{"formula": "SbGa3PAs3", "sg": "Pm", "xc": "GFN1-xTB (tight binding)", "lowest q = 0 optical phonon frequency ν_opt (minus sign if imaginary) [cm⁻¹]": 32.65}
{"formula": "W4RuNi", "sg": "R-3m", "xc": "SevenNet-l3i5 (machine-learned potential)", "remark": "doubtful: it relaxed to a cell whose proportions differ from the given one's by over 8%", "lowest q = 0 optical phonon frequency ν_opt (minus sign if imaginary) [cm⁻¹]": -54.32}
{"formula": "ordered In0.5Al0.5Bi", "sg": "Pmmm", "xc": "PET-MAD-S 1.6 (machine-learned potential)", "lowest q = 0 optical phonon frequency ν_opt (minus sign if imaginary) [cm⁻¹]": -26.83}
{"formula": "Hf4S5TeSe2", "sg": "Cm", "xc": "PET-OMat-S (machine-learned potential)", "lowest q = 0 optical phonon frequency ν_opt (minus sign if imaginary) [cm⁻¹]": 45.52}
{"formula": "zinc-blende GaP", "sg": "F-43m", "case": "-2% biaxial strain in the (110) plane", "xc": "PBEsol", "lowest q = 0 optical phonon frequency ν_opt (minus sign if imaginary) [cm⁻¹]": 364.3}
{"formula": "tantalum arsenide (TaAs)", "sg": "I4_1md", "case": "under biaxial strain of +1% in the (001) plane", "xc": "PBE", "lowest q = 0 optical phonon frequency ν_opt (minus sign if imaginary) [cm⁻¹]": 115.0}
{"formula": "antimony tribromide (SbBr3)", "sg": "R-3", "xc": "PBE+D3(BJ)", "lowest q = 0 optical phonon frequency ν_opt (minus sign if imaginary) [cm⁻¹]": 39.07, "relative permittivity ε_r (electronic contribution, averaged over directions)": 5.332, "direction-averaged n(0)": 2.309, "signed birefringence (n_ε − n_ω)": -0.307, "experiment": "SbBr3 (orthorhombic): refractive index = 1.74 (at 589 nm, 298 K); SbBr3 (phase not stated): size of the birefringence = 0.05 (at 589 nm)"}
{"formula": "LaSc2S4Br", "sg": "P4/mmm", "xc": "PBEsol", "lowest q = 0 optical phonon frequency ν_opt (minus sign if imaginary) [cm⁻¹]": 18.65}
{"formula": "GeSe", "case": "sheet", "xc": "PBE", "lowest q = 0 optical phonon frequency ν_opt (minus sign if imaginary) [cm⁻¹]": 73.71}
{"formula": "SnGe2S3", "sg": "I4/mmm", "xc": "SevenNet-l3i5 (machine-learned potential)", "lowest q = 0 optical phonon frequency ν_opt (minus sign if imaginary) [cm⁻¹]": -86.72}
{"formula": "ReMoO6", "sg": "Pmm2", "xc": "SevenNet-l3i5 (machine-learned potential)", "lowest q = 0 optical phonon frequency ν_opt (minus sign if imaginary) [cm⁻¹]": -140.9}
{"formula": "SiC", "sg": "R-3m", "case": "+1.6% uniaxial strain along [11-20], other dimensions held", "xc": "GFN1-xTB (tight binding)", "lowest q = 0 optical phonon frequency ν_opt (minus sign if imaginary) [cm⁻¹]": 202.1}